## Al2O3 on As-terminated In0.5Ga0.5As(001), As dangling bond (backed by one As, one Ga and one In) with O in place of the As (charge -2; 1.6 Å into the In0.5Ga0.5As from the interface; nearest its centre are O at 0.0 Å, Ga at 1.8 Å and In at 2.0 Å) in a stack
PBEsol on HSE06 geometries results
remark: atoms' shifts narrowly missed their lab check; one small model of the interface; the alloy is an ordered stand-in; includes a wider rearrangement of the stack
initial-state Ga 2p binding-energy shift caused by the defect (one atom 1.8 Å from the defect's centre): -0.98 eV
initial-state In 3d binding-energy shift caused by the defect (one atom 2.0 Å from the defect's centre): -0.63 eV
initial-state As 3d binding-energy shift caused by the defect (one atom 3.5 Å from the defect's centre, the lower in value of 2 sorts there): -0.51 eV
initial-state As 3d binding-energy shift caused by the defect (one atom 3.5 Å from the defect's centre, the higher in value of 2 sorts there): -0.33 eV
initial-state O 1s binding-energy shift caused by the defect (one atom 3.6 Å from the defect's centre): -0.45 eV
initial-state As 3d binding-energy shift caused by the defect (one atom 3.7 Å from the defect's centre): -0.43 eV

## interstitial F at the Σ3 (111)[1-10] symmetric tilt grain boundary in fluorite NiSi2, one solute atom per 0.88 nm²
RPBE results
remark: not checked against measurements
segregation energy from an interstitial site in bulk NiSi2 (negative if bound) (most stable site): -1.52 eV

## Al [Fm-3m], dissolved La
r²SCAN results
remark: this method missed its lab check on differences between solutes
equilibrium activation energy of diffusion by vacancies, from its most stable site: 0.84 eV

## w-AlN, Ge_Al–Ga_Al pair, charge 0, spin 1/2, about Cs symmetry, nucleus: Al with 4 N at 1.86 to 1.90 Å, 3.16 Å from the atom with the most spin, mean of 2 alike
DD-PBE0 on HSE06 geometries results
remark: this charge is never the stable one; rough, as it's sensitive to the k-mesh; the isotropic part lacks core polarization
isotropic ²⁷Al hyperfine coupling a: 13.5 MHz
axial ²⁷Al hyperfine coupling b (A∥ = a + 2b): 1.38 MHz

## amorphous 2:1:3 indium-gallium-zinc oxide, O atom (bonded to 1 In, 1 Ga and 1 Zn at 1.85 to 2.10 Å), defect-free, quenched sample 7
LAK on r2SCAN geometries results
remark: such values missed their lab check; a learned potential made the glass
quadrupole coupling C_Q of ¹⁷O: 3.81 MHz

## 4H-SiC, Si_C–Mg_Si pair, 4H polytype, charge -1, spin 1/2, on the quasi-cubic site of C and the quasi-cubic site of Si, about C3v symmetry, nucleus: C with 4 Si at 1.87 to 1.89 Å, 5.8 Å from the atom with the most spin, mean of 6 alike
DD-PBE0 on HSE06 geometries results
isotropic ¹³C hyperfine coupling a: 1.80 MHz
axial ¹³C hyperfine coupling b (A∥ = a + 2b): 0.34 MHz
net spin on the atom (in its Voronoi cell): 0.003 electrons

## short-circuited VN(111)/Al₀.₈₆B₀.₁₄N(0001)/VN(111) capacitor with a wurtzite film and V-terminated electrodes, 8 cation planes thick, ordered alloy with zigzag chains of the rarer cation, rock-salt VN strained to fit the film, single domain
PBEsol on r2SCAN+rVV10 geometries results
remark: the same calculation in HSE06 missed its lab check; an interface reacted; sensitive to spin
electron barrier (interface that the polarization points away from): 1.84 eV
electron barrier (interface that the polarization points toward): 2.05 eV
hole barrier (interface that the polarization points away from): 2.58 eV
hole barrier (interface that the polarization points toward): 2.37 eV

## α-Al₂O₃, La_Al–La_Al pair, charge +1, spin 1/2, about C1 symmetry, nucleus: Al with 6 O at 1.81 to 1.97 Å, 1.97 Å from the atom with the most spin
PBEsol on HSE06 geometries results
net spin on the atom (in its Voronoi cell): 0.003 electrons